Computed values

In₂BSb₃ (P-3m1); MACE-MPA-0 (machine-learned potential); Voigt–Reuss–Hill shear modulus: 5.82 GPa; E_VRH: 16.18 GPa; elastic tensor component C11: 57.07 GPa; elastic tensor component C12: 32.12 GPa; elastic tensor component C13: 18.30 GPa; elastic tensor component C33: 19.45 GPa
ThIrPb (P-62m); PET-OMat-S (machine-learned potential); Voigt–Reuss–Hill shear modulus: 49.82 GPa; E_VRH: 131.6 GPa; elastic tensor component C11: 182.6 GPa; elastic tensor component C12: 91.00 GPa; elastic tensor component C13: 92.88 GPa; elastic tensor component C33: 178.6 GPa
ZnSiN₂ (P-6m2); PBE; Voigt–Reuss–Hill shear modulus: 54.74 GPa; E_VRH: 149.0 GPa; elastic tensor component C11: 239.4 GPa; elastic tensor component C12: 187.7 GPa; elastic tensor component C13: 136.2 GPa; elastic tensor component C33: 224.3 GPa
ordered InSb₀.₂₅P₀.₇₅ (P-43m); PBE; Voigt–Reuss–Hill shear modulus: 26.45 GPa; E_VRH: 67.76 GPa; elastic tensor component C11: 75.36 GPa; elastic tensor component C12: 39.70 GPa; elastic tensor component C44: 34.45 GPa; Poisson's ratio νH in the Hill approximation: 0.281
ordered Sn₁.₅Si₁.₅N₄ (C2); SevenNet-0 (machine-learned potential); Voigt–Reuss–Hill shear modulus: 64.79 GPa; E_VRH: 170.4 GPa; Poisson's ratio νH in the Hill approximation: 0.315; Vickers hardness (empirical model): 9.784 GPa; longitudinal sound velocity vl (polycrystalline): 6.765 km/s; isotropic aggregate VS: 3.517 km/s
Ni₅Zn₂Al₃ (P4/mmm); PET-OMat-S (machine-learned potential); Voigt–Reuss–Hill shear modulus: 51.25 GPa; E_VRH: 138.3 GPa; elastic tensor component C11: 178.2 GPa; elastic tensor component C12: 140.1 GPa; elastic tensor component C13: 145.1 GPa; elastic tensor component C33: 164.9 GPa
HfTiTaN3 (P3m1); PET-OMAD-S (machine-learned potential); Voigt–Reuss–Hill shear modulus: 135.9 GPa; E_VRH: 351.1 GPa; elastic tensor component C11: 445.1 GPa; elastic tensor component C12: 163.8 GPa; elastic tensor component C13: 230.7 GPa; elastic tensor component C33: 392.2 GPa
ordered ZnTe₀.₂₅Se₀.₇₅ (P-43m); Stillinger-Weber (force field); Voigt–Reuss–Hill shear modulus: 32.85 GPa; E_VRH: 85.56 GPa; elastic tensor component C11: 106.4 GPa; elastic tensor component C12: 55.09 GPa; elastic tensor component C44: 38.77 GPa; Poisson's ratio νH in the Hill approximation: 0.302
CuZnO2 (P-4m2); SevenNet-0 (machine-learned potential); Voigt–Reuss–Hill shear modulus: 22.50 GPa; E_VRH: 63.95 GPa; elastic tensor component C11: 178.8 GPa; elastic tensor component C12: 98.58 GPa; elastic tensor component C13: 130.3 GPa; elastic tensor component C33: 144.3 GPa
Sr2RuNbO6 (P4/mbm); MACE-MPA-0 (machine-learned potential); Voigt–Reuss–Hill shear modulus: 56.39 GPa; E_VRH: 149.5 GPa; highest phonon frequency at q = 0 for the cell used in the calculation: 730.3 cm⁻¹; total-energy difference E − E(ordered I4/m): 17.21 meV atom⁻¹
Ru₂PtCoSi₄ (Pm); MACE-MPA-0 (machine-learned potential); Voigt–Reuss–Hill shear modulus: 93.39 GPa; E_VRH: 240.6 GPa
Ta₃Nb₄C₇ (C2/m); MACE-MPA-0 (machine-learned potential); Voigt–Reuss–Hill shear modulus: 195.4 GPa; E_VRH: 495.1 GPa; Poisson's ratio νH in the Hill approximation: 0.267; longitudinal sound velocity vl (polycrystalline): 7.666 km/s; isotropic aggregate VS: 4.325 km/s; elastic Debye temperature θD: 637.6 K
B2NP (P3m1); PBEsol; Voigt–Reuss–Hill shear modulus: 191.7 GPa; E_VRH: 445.0 GPa; elastic tensor component C11: 460.1 GPa; elastic tensor component C12: 83.75 GPa; elastic tensor component C13: 59.72 GPa; elastic tensor component C33: 658.0 GPa
TiCo₆Al₆ (P6/mmm); SevenNet-l3i5 (machine-learned potential); Voigt–Reuss–Hill shear modulus: 70.92 GPa; E_VRH: 186.1 GPa; elastic tensor component C11: 264.6 GPa; elastic tensor component C12: 130.8 GPa; elastic tensor component C13: 90.21 GPa; elastic tensor component C33: 330.8 GPa
FeAu₂Ni (P4/mmm); PET-OMat-S (machine-learned potential) (remark: not the ground state); Voigt–Reuss–Hill shear modulus: 35.47 GPa; E_VRH: 98.55 GPa; elastic tensor component C11: 196.0 GPa; elastic tensor component C12: 111.3 GPa; elastic tensor component C13: 140.5 GPa; elastic tensor component C33: 159.3 GPa
TiMo₃Fe₈ (P3m1); PET-OMat-S (machine-learned potential); Voigt–Reuss–Hill shear modulus: 84.86 GPa; E_VRH: 217.2 GPa; elastic tensor component C11: 285.4 GPa; elastic tensor component C12: 94.67 GPa; elastic tensor component C13: 107.8 GPa; elastic tensor component C33: 288.8 GPa
ordered Sc₀.₅In₀.₅N (P3m1); PBEsol; Voigt–Reuss–Hill shear modulus: 46.82 GPa; E_VRH: 126.3 GPa; elastic tensor component C11: 224.4 GPa; elastic tensor component C12: 124.1 GPa; elastic tensor component C13: 106.7 GPa
LiBeBi (P4/nmm); PET-OMat-S (machine-learned potential); Voigt–Reuss–Hill shear modulus: 15.74 GPa; E_VRH: 41.11 GPa; elastic tensor component C11: 77.69 GPa; elastic tensor component C12: 21.23 GPa; elastic tensor component C13: 19.05 GPa; elastic tensor component C33: 50.64 GPa
Sn₂ZrTiO₆ (R3m); SevenNet-l3i5 (machine-learned potential); Voigt–Reuss–Hill shear modulus: 31.52 GPa; E_VRH: 85.94 GPa; energy relative to the Pmm2 phase: -9.26 meV atom⁻¹; Poisson's ratio νH in the Hill approximation: 0.363; longitudinal sound velocity vl (polycrystalline): 5.146 km/s; isotropic aggregate VS: 2.384 km/s
LuInGa₂O₆ (R3); MACE-MPA-0 (machine-learned potential); Voigt–Reuss–Hill shear modulus: 68.64 GPa; E_VRH: 181.7 GPa; elastic tensor component C11: 286.2 GPa; elastic tensor component C12: 143.9 GPa; elastic tensor component C13: 107.6 GPa; elastic tensor component C33: 264.5 GPa
SnSi4C5 (I-4m2); PET-MAD-S 1.6 (machine-learned potential); Voigt–Reuss–Hill shear modulus: 151.2 GPa; E_VRH: 360.0 GPa; elastic tensor component C11: 439.0 GPa; elastic tensor component C12: 22.60 GPa; elastic tensor component C13: 122.3 GPa; elastic tensor component C33: 331.9 GPa
ordered GaSb₀.₂₅As₀.₇₅ (P-43m); PBEsol (remark: doubtful); Voigt–Reuss–Hill shear modulus: 24.86 GPa; E_VRH: 65.76 GPa; elastic tensor component C11: 91.97 GPa; elastic tensor component C12: 46.60 GPa; elastic tensor component C44: 26.43 GPa; Poisson's ratio νH in the Hill approximation: 0.322
ScAuGe (F-43m); PBE; Voigt–Reuss–Hill shear modulus: 39.05 GPa; E_VRH: 103.2 GPa; elastic tensor component C11: 127.9 GPa; elastic tensor component C12: 80.43 GPa; elastic tensor component C44: 54.51 GPa
Fe₂PtNi (I4/mmm); MACE-MPA-0 (machine-learned potential); Voigt–Reuss–Hill shear modulus: 78.00 GPa; E_VRH: 205.3 GPa; elastic tensor component C11: 239.1 GPa; elastic tensor component C12: 153.4 GPa; elastic tensor component C13: 155.1 GPa; elastic tensor component C33: 274.7 GPa